SrPbGeO4 (P212121)
functional: r2SCAN
cell volume per atom: 16 Å³ per atom

Zr3ZnN (Cmcm), elements: metals
functional: r2SCAN
lowest energy change on exchanging the positions of two dissimilar atoms: 3.36 eV

Bi12MnTa3O28 (P1)
functional: r2SCAN
cell volume per atom: 15 Å³ per atom

Li32MnTa31O64 (P-6m2)
functional: r2SCAN
cell volume per atom: 9 Å³ per atom

Ag3InGa2Se6 (I-4)
functional: r2SCAN+rVV10
density: 5.71 g cm⁻³
energy above the convex hull of competing phases: 1 meV per atom
energy of cohesion: 3.38 eV per atom

HfNbCu (P4/nmm)
functional: r2SCAN
net magnetic moment μ: 0.0 Bohr magnetons per atom

monoclinic ferric arsenate
functional: r2SCAN+rVV10
bulk elastic modulus: 84 GPa

(1 0 0) BaCa3Ti8F40 surface (Cm)
functional: r2SCAN
surface energy σ: 0.2 J/m²

Cu2P7 (C2/m)
functional: r2SCAN
rigidity modulus: 58 GPa
Young's modulus: 139 GPa

C49 titanium disilicide, P interstitial (P(i))
functional: r2SCAN
volume occupied by a single inserted P atom: 19.2 Å^3
change in total magnetization of the cell upon insertion of one P atom: 0.00 μB

(1 2 1) HfZr5Si4 surface (P4/m)
functional: r2SCAN
vacuum work function: 3.7 eV

eta-carbide-type Ti3Cu3O
functional: r2SCAN
maximum on-site magnetic moment: 0.26 μB
μ_0M_s: 0.19 T
magnitude of the spin polarisation P at the Fermi energy: 13 %
energy of the lowest non-ferromagnetic order relative to the ferromagnetic state: 14 meV per magnetic atom

LuNb2B4 (Immm)
functional: r2SCAN
net magnetic moment μ: 0.0 Bohr magnetons per atom

inverse perovskite Ba3PbO (Pm-3m)
functional: r2SCAN
density: 6.38 g cm⁻³
energy above the convex hull of competing phases: -55 meV per atom
energy of cohesion: 3.95 eV per atom
total density of states (TDOS) at EF: 0.02 per eV per atom

Fe4AlGe (C2/m)
functional: r2SCAN
formation enthalpy: -0.1 eV per atom

Dy2Fe14Al3 (R3m)
functional: r2SCAN
density: 7.35 g cm⁻³
energy above the convex hull of competing phases: 20 meV per atom
total density of states (TDOS) at EF: 0.57 per eV per atom

Pb2CdTeO6 (C2/c)
functional: r2SCAN+rVV10
calculated bandgap energy: 2.5 eV

B11 TiCu
functional: r2SCAN
relative area of the {001} form in the equilibrium morphology: 11.6 %

CaAsI (P21/m)
functional: r2SCAN
cell volume per atom: 31 Å³ per atom

WMn8Ni9Al18 (C2/m)
functional: r2SCAN
net magnetic moment μ: 0.7 Bohr magnetons per atom

thorium oxysulfide (ThOS) (P4/nmm)
functional: r2SCAN
density: 8.68 g cm⁻³
energy above the convex hull of competing phases: -103 meV per atom
energy of cohesion: 7.27 eV per atom
lab value: density 8.78 g/cm³ (tetragonal)

Mg3ZnN (Pm-3m), (100) surface
functional: r2SCAN
Ead (intact NH3, r2SCAN): -0.55 eV

Cu24Al7Si (Imm2)
functional: r2SCAN
net magnetic moment μ: 0.0 Bohr magnetons per atom

(1 1 -1) RhSbAs surface (P21/c)
functional: r2SCAN+rVV10
surface energy σ: 1.5 J/m²

fluorite-type ytterbium(II) fluoride, no spin
functional: PBE0
calculated minimum direct band gap: 2.73 eV
density: 7.91 g cm⁻³
lab value: YbF2 (Fm-3m): density 7.985 g/cm³ (293 K)

Rb2LiScCl6 (Fm-3m)
functional: r2SCAN+rVV10
formation enthalpy: -2.4 eV per atom

Re3Ni (Pm-3m)
functional: r2SCAN
bulk elastic modulus: 356 GPa

Ti5Nb2O14 (Cmmm)
functional: r2SCAN
rigidity modulus: 107 GPa
Young's modulus: 278 GPa

sulvanite-type copper vanadium telluride (P-43m)
functional: r2SCAN
rigidity modulus: 21 GPa
Young's modulus: 52 GPa

Cu5Si2 (C2/m)
functional: r2SCAN
net magnetic moment μ: 0.0 Bohr magnetons per atom

La6FeSn2 (Fm-3m)
functional: r2SCAN
cell volume per atom: 31 Å³ per atom

ZrTe4 (P21/m)
functional: HSE06
calculated bandgap energy: 0.7 eV